## Sr4Cu2Fe3O8Se2 (I4/mmm)
DFT (r2SCAN) results
rms displacement at 298 K (Sr, c): 0.094 Å
rms displacement at 298 K (Sr, perpendicular to c): 0.085 Å
rms displacement at 298 K (Cu, c): 0.127 Å
rms displacement at 298 K (Cu, perpendicular to c): 0.118 Å
rms displacement at 298 K (Fe, c): 0.069 Å
rms displacement at 298 K (Fe, perpendicular to c): 0.069 Å

## HfTiS4 (C2/m)
r2SCAN+rVV10 results
rms displacement at 298 K (Hf, a): 0.115 Å
rms displacement at 298 K (Hf, b): 0.073 Å
rms displacement at 298 K (Hf, c): 0.090 Å
rms displacement at 298 K (Ti, a): 0.124 Å
rms displacement at 298 K (Ti, b): 0.121 Å
rms displacement at 298 K (Ti, c): 0.098 Å

## ZnBeS2 (Pna2_1)
DFT (r2SCAN) results
rms displacement at 298 K (S, a): 0.079 Å
rms displacement at 298 K (S, b): 0.079 Å
rms displacement at 298 K (S, c): 0.077 Å

## Sr2CoUO6 (P2_1/c)
r2SCAN+U results
rms displacement at 298 K (U, a): 0.060 Å
rms displacement at 298 K (U, b): 0.061 Å
rms displacement at 298 K (U, c): 0.060 Å
rms displacement at 298 K (O, a): 0.094 Å
rms displacement at 298 K (O, b): 0.097 Å
rms displacement at 298 K (O, c): 0.095 Å

## FeTe (Cmme)
r2SCAN+rVV10 results
rms displacement at 298 K (Fe, a): 0.094 Å
rms displacement at 298 K (Fe, b): 0.106 Å
rms displacement at 298 K (Fe, c): 0.132 Å
rms displacement at 298 K (Te, a): 0.103 Å
rms displacement at 298 K (Te, b): 0.114 Å
rms displacement at 298 K (Te, c): 0.117 Å

## MgMn2O4 (Imma)
r2SCAN+U results
rms displacement at 298 K (O, a): 0.070 Å
rms displacement at 298 K (O, b): 0.074 Å
rms displacement at 298 K (O, c): 0.071 Å

## tetragonal ZrOS (P4/nmm)
DFT (r2SCAN) results
rms displacement at 298 K (Zr, c): 0.060 Å
rms displacement at 298 K (Zr, perpendicular to c): 0.055 Å
rms displacement at 298 K (O, c): 0.066 Å
rms displacement at 298 K (O, perpendicular to c): 0.064 Å
rms displacement at 298 K (S, c): 0.060 Å
rms displacement at 298 K (S, perpendicular to c): 0.070 Å

## stannite Cu2ZnGeS4 (I-42m)
DFT (r2SCAN) results
rms displacement at 298 K (S, c): 0.088 Å
rms displacement at 298 K (S, perpendicular to c): 0.090 Å

## Ca2La3Sb3O14 (R-3m)
DFT (r2SCAN) results
rms displacement at 298 K (Ca, c): 0.070 Å
rms displacement at 298 K (Ca, perpendicular to c): 0.104 Å
rms displacement at 298 K (La, c): 0.087 Å
rms displacement at 298 K (La, perpendicular to c): 0.063 Å
rms displacement at 298 K (Sb, c): 0.052 Å
rms displacement at 298 K (Sb, perpendicular to c): 0.053 Å

## Ca2AgF6 (P-1)
DFT (r2SCAN) results
rms displacement at 298 K (Ag, a): 0.092 Å
rms displacement at 298 K (Ag, b): 0.091 Å
rms displacement at 298 K (Ag, c): 0.079 Å
rms displacement at 298 K (Ca, a): 0.088 Å
rms displacement at 298 K (Ca, b): 0.091 Å
rms displacement at 298 K (Ca, c): 0.085 Å

## SmCrTeO6 (P-31c)
r2SCAN+U results
rms displacement at 298 K (Sm, c): 0.061 Å
rms displacement at 298 K (Sm, perpendicular to c): 0.075 Å
rms displacement at 298 K (Cr, c): 0.069 Å
rms displacement at 298 K (Cr, perpendicular to c): 0.056 Å
rms displacement at 298 K (Te, c): 0.061 Å
rms displacement at 298 K (Te, perpendicular to c): 0.053 Å

## ferroelectric orthorhombic ZrO2
DFT (r2SCAN) results
rms displacement at 298 K (Zr, a): 0.054 Å
rms displacement at 298 K (Zr, b): 0.055 Å
rms displacement at 298 K (Zr, c): 0.056 Å
rms displacement at 298 K (O, a): 0.069 Å
rms displacement at 298 K (O, b): 0.070 Å
rms displacement at 298 K (O, c): 0.074 Å

## SrSm2Al2O7 (I4/mmm)
DFT (r2SCAN) results
rms displacement at 298 K (O, c): 0.075 Å
rms displacement at 298 K (O, perpendicular to c): 0.077 Å

## melilite-type Sr2CoGe2O7
r2SCAN+U results
rms displacement at 298 K (Sr, c): 0.094 Å
rms displacement at 298 K (Sr, perpendicular to c): 0.105 Å
rms displacement at 298 K (Co, c): 0.096 Å
rms displacement at 298 K (Co, perpendicular to c): 0.085 Å
rms displacement at 298 K (Ge, c): 0.074 Å
rms displacement at 298 K (Ge, perpendicular to c): 0.082 Å

## MnTiO3-I
r2SCAN+U results
rms displacement at 298 K (Mn, c): 0.079 Å
rms displacement at 298 K (Mn, perpendicular to c): 0.077 Å
rms displacement at 298 K (Ti, c): 0.067 Å
rms displacement at 298 K (Ti, perpendicular to c): 0.064 Å
rms displacement at 298 K (O, c): 0.080 Å
rms displacement at 298 K (O, perpendicular to c): 0.074 Å

## BaGe6N8 (Imm2)
DFT (r2SCAN) results
rms displacement at 298 K (N, a): 0.080 Å
rms displacement at 298 K (N, b): 0.084 Å
rms displacement at 298 K (N, c): 0.076 Å

## ErOF (R-3m)
DFT (r2SCAN) results
rms displacement at 298 K (Er, c): 0.062 Å
rms displacement at 298 K (Er, perpendicular to c): 0.061 Å
rms displacement at 298 K (O, c): 0.073 Å
rms displacement at 298 K (O, perpendicular to c): 0.070 Å
rms displacement at 298 K (F, c): 0.083 Å
rms displacement at 298 K (F, perpendicular to c): 0.087 Å

## Mn3AlB4 (Pmmm)
DFT (r2SCAN) results
rms displacement at 298 K (Mn, a): 0.059 Å
rms displacement at 298 K (Mn, b): 0.057 Å
rms displacement at 298 K (Mn, c): 0.058 Å
rms displacement at 298 K (Al, a): 0.072 Å
rms displacement at 298 K (Al, b): 0.071 Å
rms displacement at 298 K (Al, c): 0.056 Å

## BaSi6ON8 (Imm2)
DFT (r2SCAN) results
rms displacement at 298 K (O, a): 0.091 Å
rms displacement at 298 K (O, b): 0.053 Å
rms displacement at 298 K (O, c): 0.087 Å
rms displacement at 298 K (N, a): 0.067 Å
rms displacement at 298 K (N, b): 0.073 Å
rms displacement at 298 K (N, c): 0.066 Å

## wurtzite-stannite Cu2CdSiS4
DFT (r2SCAN) results
rms displacement at 298 K (Cu, a): 0.125 Å
rms displacement at 298 K (Cu, b): 0.129 Å
rms displacement at 298 K (Cu, c): 0.118 Å
rms displacement at 298 K (Cd, a): 0.119 Å
rms displacement at 298 K (Cd, b): 0.125 Å
rms displacement at 298 K (Cd, c): 0.114 Å

## Al2CrS4 (P-1)
DFT (r2SCAN) results
rms displacement at 298 K (Al, a): 0.087 Å
rms displacement at 298 K (Al, b): 0.082 Å
rms displacement at 298 K (Al, c): 0.099 Å
rms displacement at 298 K (Cr, a): 0.175 Å
rms displacement at 298 K (Cr, b): 0.120 Å
rms displacement at 298 K (Cr, c): 0.082 Å

## Y3MnInS7 (P6_3)
DFT (r2SCAN) results
rms displacement at 298 K (S, c): 0.094 Å
rms displacement at 298 K (S, perpendicular to c): 0.095 Å

## YCuHfS4 (Imma)
DFT (r2SCAN) results
rms displacement at 298 K (Y, a): 0.098 Å
rms displacement at 298 K (Y, b): 0.087 Å
rms displacement at 298 K (Y, c): 0.096 Å
rms displacement at 298 K (Cu, a): 0.105 Å
rms displacement at 298 K (Cu, b): 0.144 Å
rms displacement at 298 K (Cu, c): 0.114 Å

## AgCu3O4 (P4_2/m)
DFT (r2SCAN) results
rms displacement at 298 K (Ag, c): 0.102 Å
rms displacement at 298 K (Ag, perpendicular to c): 0.121 Å
rms displacement at 298 K (Cu, c): 0.073 Å
rms displacement at 298 K (Cu, perpendicular to c): 0.106 Å
rms displacement at 298 K (O, c): 0.081 Å
rms displacement at 298 K (O, perpendicular to c): 0.120 Å